[r2SCAN-D4//ωB97X-D3(BJ)] the gas-phase dissociative electron attachment e⁻ + SnH(SiH3) → Sn(SiH3) + H⁻ (remark: not checked against measurements): 0 K thermochemical limit for the reaction = 1.81 eV
[r2SCAN+rVV10//rev-vdW-DF2] elementary step MoOCl4* → MoCl4* + O* on O-covered Mo(110) with 10.7 preadsorbed O atoms per nm², supercell area of 1.12 nm² (remark: the same calculation in rev-vdW-DF2 missed its lab check on clean surfaces' barriers; the layer rearranges into a higher form than its reference, and a lower one may exist; a pose with a barely broken bond is lower; an adsorbed state may be short-lived; it may split as it lands; the layer has a lower arrangement that the search missed; the barrier may be far too high, as the path may not begin at the reactant's lowest pose): intrinsic activation energy of the surface step, from the adsorbed reactant = 0.98 eV
[ωB97M-V//ωB97X-D3(BJ)] gas-phase dissociation Ir(EtCp)(CO)⁺ → Ir(EtCp) + CO⁺ (remark: not checked against measurements): ΔE_diss(0 K) = 10.35 eV
[RPBE on rescaled r2SCAN geometries] PtAl in P213, isolated 1.69 nm thick (111) slab, 24-atomic-layer slab, asymmetrically terminated, top ending in Pt and truncated 0.87 Å above the next Al layer, 300 K, J ∥ [1-21] (remark: not checked against measurements): ballistic conductance per unit width for a Fermi level shift of -0.2 eV = 4.41 G₀/nm, ballistic conductance per unit width for a Fermi level shift of -0.1 eV = 5.29 G₀/nm, ballistic conductance per unit width for a Fermi level shift of +0.1 eV = 4.14 G₀/nm, ballistic conductance per unit width for a Fermi level shift of +0.2 eV = 4.00 G₀/nm
[r2SCAN+rVV10] ZrO2 + 6.25 at.% Ce (cation basis), orthorhombic Pbca, antipolar, εxx = εyy = -2% referred to the polar phase's (001) plane, this phase's own lowest-energy orientation, one SQS realization, Zr30Ce2O64: mean qB(Ce) = 2.41 e, mean qB(Zr) = 2.69 e, mean qB(O) = -1.34 e
[r2SCAN] beta-silicon nitride, C interstitial defect, net magnetization 0 μB (q = +2), 1 μB (q = +1): configuration coordinate displacement ΔQ for the +2/+1 transition = 4.14 amu^½ Å, maximum atomic displacement between charge states +2 and +1 = 0.55 Å
[ωB97M-V//ωB97X-D3(BJ)] gas-phase dissociative electron attachment e⁻ + Ta(CH2Ph)Cl4 → Ta(CH2Ph)Cl3⁻ + Cl (remark: not checked against measurements): 0 K thermochemical limit for the reaction = 1.84 eV
[HSE06 (partly with r2SCAN force constants) + T-matrix and Boltzmann transport] zinc blende boron nitride, Sn on the B site, defect charge +1, concentration 1e20 cm⁻³, carrier-phonon scattering not included (remark: the same calculation in r2SCAN missed its lab check on dopants that give free carriers; the defect's scattering is probably a little low; from a small supercell, whose images affect the defect strongly): drop in κ_lat at T = 300 K = 64 %, increase in thermal resistivity at 300 K = 2.0 m K/kW
[harmonic transition-state theory on r2SCAN+rVV10//rev-vdW-DF2] the reaction SiHI2* → SiI2* + H* on Si-terminated IrSi(011) (axes b < a < c) (remark: the same calculation in rev-vdW-DF2 missed its lab check on barriers): log10(kf/s⁻¹) at 200 °C = 7.9, log10(kf/s⁻¹) at 300 °C = 8.8, log10(kf/s⁻¹) at 400 °C = 9.5, log10 of the reverse rate constant in s⁻¹ at 300 °C, per site at unit coverages = 5.1
[PBEsol] hafnium-alloyed rutile TiO2 containing 1 Hf in place of Ti per 8 formula units, coherent (001) film at -2% biaxial strain, one C2/m domain, ideal rutile axes chosen so that a ≤ b, 0 K, strain held constant (remark: the same calculation in r2SCAN+rVV10 missed its lab check; undoped rutile TiO2 comes out much too soft): large-signal εr (E ⊥ film plane, ±1 MV/cm) = 262, out-of-plane induced polarization at 1 MV/cm = 23.13 μC/cm2, dielectric energy storage density under a field of 1 MV/cm perpendicular to the film = 9.55 J/cm³
[HSE06 on r2SCAN geometries] low-density amorphous structure of InGaZnO4 at 4.75 grams per cubic centimetre, O atom (bonded to 4 Zn; 3.15 Å from the defect) at interstitial H (charge +1; as a hydroxyl; nearest metals Ga at 2.2 Å, Zn at 2.3 Å, Zn at 2.4 Å, In at 3.1 Å and Ga at 3.1 Å) (remark: such values missed their lab check; a learned potential made the glass; includes a lasting rearrangement of the glass): ¹⁷O quadrupolar coupling constant C_Q = 2.36 MHz
[ωB97M-V//ωB97X-D3(BJ)] dissociation of gas-phase RhCl(CO)⁺ into Rh(CO)⁺ and Cl (remark: not checked against measurements): ΔE_diss(0 K) = 1.86 eV
[LDA] wurtzite-structure GaN containing 16.7 at.% magnesium and 16.7 at.% zirconium relative to total cations, film orientation (0001), 0% biaxial strain, Ga32Mg8Zr8N48 simulation cell, one quasi-random structure (remark: not checked against measurements): low-frequency dielectric constant for E ⊥ c, clamped cell = 11.05, ε∥(0) for E ∥ c at fixed strain = 14.11
[scalar-relativistic r2SCAN] isolated neutral Cr–Co atom pair, minimum-energy electronic state among those found: highest occupied molecular orbital (HOMO) energy at r = 1.8 Å = -3.44 eV, highest occupied molecular orbital (HOMO) energy at r = 2 Å = -3.51 eV
[PBEsol ΔSCF on r2SCAN+rVV10 geometries] bare RuAl (110) substrate, O atom (bonded to H and C, and to Ru of the surface) of intact adsorbed EtCOOH, areal coverage of 1.00 per square nanometer (remark: its lab check passed, but had no case like this): O 1s core-level binding energy (CLBE, Fermi-level reference, aligned to one measured peak) = 533.28 eV
[ωB97M-V//r2SCAN+rVV10 with a CCSD(T) cluster correction] H-covered Si(001)-2×1, with its top two layers of Ge, reaction H* + H* → H2(g) (recombinative desorption; both atoms leave one Ge atom) with both atoms from the first of two neighbouring top atoms that aren't dimerised (GeH-H and GeH-H), 2.36 nm² supercell (remark: r2SCAN+rVV10 missed its lab check on barriers): energy barrier = 1.82 eV, reverse barrier from the adsorbed products = 0.56 eV